Simulation summary

α-cristobalite SiO2(101) with a single-silanol density of 4.9 nm⁻², band of the O-H stretch of hydrogen-bonded OH bonded to Si (one mode per cell) at the reacting site before the step Zr-O-H* + Hf(NMe2)4 → Zr-O-Hf(NMe2)3* + HNMe2 (earlier: ZrCl4 binds at O-H and loses Cl as HCl, then H2O replaces the grafted group's Cl with OH, releasing HCl (three times)), cell area 1.6 nm² / rev-vdW-DF2 (remark: such values missed their lab check in r2SCAN+rVV10) / harmonic vibrational wavenumber ν̃ 3230 1/cm
amorphous In-Ga-Zn oxide (In:Ga:Zn = 5:1:6), O atom (bonded to 3 In; to 4 In without the defect; 2.38 Å from the defect) at an O vacancy holding one H (charge -1; as H on metal; the missing O was bonded to 4 In; nearest metals In at 1.5 Å, In at 2.1 Å, In at 2.2 Å, In at 2.5 Å and Zn at 3.7 Å) / LAK on r²SCAN geometries (remark: such values missed their lab check; a learned potential made the glass; it may ionize in a larger cell; metals trap two of the electrons, and in HSE06 such forms are almost never as stable as charge +1) / ¹⁷O quadrupole coupling constant (C_Q) 4.58 MHz
O vacancy near the monoclinic-ZrO2(001)/amorphous-SiO2 interface, 6.2 Å into the amorphous SiO2 from interface 2, at a site bonded to 2 Si, Fermi level at the VBM of monoclinic ZrO2, against O2 molecules / r2SCAN (remark: one site in one model; includes a wider rearrangement of the stack; not checked against measurements) / formation energy of the defect with charge q = +1 4.18 eV
Ru(C6H6) + GeH4 → RuH(C6H6)(GeH3) (gas phase, oxidative addition) / PW6B95-D3(BJ)//ωB97X-D3(BJ) (ωB97X-V for some structures) (remark: the same calculation in ωB97M-V missed its lab check on transition metals' reaction enthalpies) / ΔH_rxn at 298 K -169.1 kJ mol⁻¹
a single Mn adatom on Mo(110) under 1.5% of biaxial compression / transition-state theory on PBEsol with r²SCAN+rVV10's prefactor (remark: not checked against measurements) / single-path hopping rate in the most favorable direction at 25 °C 1.5e+07 s⁻¹ / single-path hopping rate in the most favorable direction at 100 °C 1.7e+08 s⁻¹ / single-path hopping rate in the most favorable direction at 250 °C 2.5e+09 s⁻¹ / single-path hopping rate in the most favorable direction at 400 °C 1.1e+10 s⁻¹
amorphous oxide with a metal composition of In:Ga:Zn = 4:1:1, O atom (bonded to 3 In and 1 Zn; 3.71 Å from the defect) at an O vacancy holding two H (charge +2; as one H on metal and a hydroxyl; the missing O was bonded to 3 In and 1 Zn; nearest metals In at 2.1 Å, In at 2.3 Å, Zn at 2.3 Å, In at 2.6 Å and Ga at 3.3 Å) / HSE06 on r²SCAN geometries (remark: such values missed their lab check; a learned potential made the glass; the sign means little, as η is near 1) / ¹⁷O quadrupole coupling constant (C_Q) 2.48 MHz
cyclo[C(CHCHO)CHCHCHCH]_ads → cyclo[C(CHCO)CHCHCHCH]_ads + H_ads at the rhodium (100) surface / r²SCAN+rVV10//rev-vdW-DF2 (remark: the same calculation in rev-vdW-DF2 missed its lab check) / transition-state energy relative to the adsorbed reactant 0.54 eV / transition-state energy referenced to the vapour-phase reactant -5.06 eV
OsAl (space group No. 221), Zr diffusion by exchange with a vacancy, initial Zr substitution on the Os sublattice with an Os vacancy, most stable pair places Zr on an Al site, chemical-potential bounds set by the pure elements or zero vacancy formation energy, no other compounds considered / optB86b-vdW on r²SCAN geometries (remark: the same calculation in r2SCAN missed its lab check; an upper bound; diffusion in real samples may be far faster) / Q with thermal equilibrium vacancies (Os-rich limit) 4.11 eV / Q with thermal equilibrium vacancies (Al-rich limit) 3.37 eV